r²SCAN gives LaNiAs (space group P63/mmc) a D_calc of 7.34 g/cc, an E_compound − E_competing phases of 47 meV per atom, an atomisation energy per atom of 5.00 eV/atom and a DOS at E_F of 0.31 per eV per atom.
G0W0 from r2SCAN, before the exciton gives Rb₂Li₂SnO₄ (space group P-1) a theoretical G0W0 band gap without excitonic effects of 5.29 eV.